We ran r2SCAN meta-GGA on HfSc2Ag2S6 [P-31m] and found that its average vibrational frequency of the silver atoms is 55 cm⁻¹, its average vibrational frequency of the scandium atoms is 213 cm⁻¹, its average vibrational frequency of the hafnium atoms is 107 cm⁻¹ and its average vibrational frequency of the sulfur atoms is 241 cm⁻¹.
We ran r2SCAN meta-GGA on MgSrP3O2N5 [P2_1/c] and found that its static k value is 9.9.
In the lab, Li2BeSiO4 (Pc) shows a refractive index of 1.628 (at 589 nm, middle principal value). We ran r2SCAN meta-GGA on Li2BeSiO4 [C2221] and found that its high-frequency dielectric constant is 2.63, its ionic dielectric constant ε_ion is 3.76, its refractive index n is 1.62, its birefringence is 0.022, its sub-bandgap reflectance is 0.056 and its electronic polarizability αe is 6.05 Å³ per formula unit.
When Ga6La4O15 [Ima2] is calculated with r2SCAN meta-GGA (remark: signs depend on the cell's orientation), the second-order nonlinear coefficient d33 is -0.62 pm/V, the second-order nonlinear coefficient d32 is 0.36 pm/V and the second-order nonlinear coefficient d31 is 0.15 pm/V.